DFT results

Hf2Ta3VC6 (P3m1), neutral C vacancy (site 2 of 6), 48-atom cell, from the pure elements / DFT-HSE06 (remark: doubtful: it includes the strain energy of another functional's geometry) / formation enthalpy: 1.20 eV
ordered Al$_{0.25}$Ga$_{0.75}$O (#5) / DFT (LDA) (remark: doubtful: it includes the strain energy of another functional's geometry) / heat of formation: -2.02 eV atom⁻¹
Ni3Cu (Pmm2), Co substituting for Ni (site 1 of 3), 1 in 24 / DFT-PBEsol / density of electronic states g(E) within roughly 0.4 eV on either side of the Fermi level: 1.439 states/eV per atom / spin polarization near E$_{F}$: -55.12 % / total magnetic moment per cell: 13.27 Bohr magnetons / highest spin moment of any atom: 1.761 Bohr magnetons
ordered InP$_{0.25}$As$_{0.75}$ (11-20) surface (#166), 9.9 Å thick layer / DFT-r2SCAN / work function φ: 4.74 eV
Sc$_{2}$IrCo (110) surface (#225), 6.7 Å thick layer / DFT-r2SCAN (remark: doubtful) / magnetization M: 0.15 μB per atom
In$_{8}$P$_{4}$As$_{3}$Sb (#8), cadmium atom occupying an indium lattice site (Cd$_\text{In}$) (site 7 of 8), 1 out of 16 / r2SCAN+SOC (remark: doubtful: it includes the strain energy of another functional's geometry) / substitution energy E$_{sub}$: 0.68 eV
La$_{5}$PSe$_{4}$ (#139) / DFT-HSE06 / computed bandgap: 0.00 eV
VMoSi$_{2}$Ge$_{2}$ (#39) / DFT-r2SCAN / ρ$_{calc}$: 6.953 g/cm3 / mean nearest-neighbour (NN) spacing: 2.598 Å / cell parameter a: 9.117 Å / b-axis lattice constant: 4.566 Å / cell parameter along the c axis: 7.994 Å / avg. distance from Ge to its 10 NNs: 2.653 Å
NaCrSe$_{2}$ (#164), nickel atom occupying a chromium lattice site (Ni$_\text{Cr}$), 1 out of 9 / DFT-r2SCAN / total magnetic moment per cell: 25 Bohr magnetons / highest spin moment of any atom: 3.076 Bohr magnetons
Fe$_{7}$Rh (#229), manganese atom occupying a rhodium lattice site (Mn$_\text{Rh}$), 1 out of 4 / PBEsol+DMFT / long-time d-shell moment in the paramagnet (maximum over sites): 2.099 Bohr magnetons / max. instantaneous d moment: 2.623 Bohr magnetons
Ba$_{2}$InO$_{3}$Br (100) surface (#129), 10.6 Å thick layer / DFT-HSE06 / surface energy γ: 0.66 J/m^2
CoCu6 (R-3) / DFT-HSE06 / volume per atom: 12.1 Å³ per atom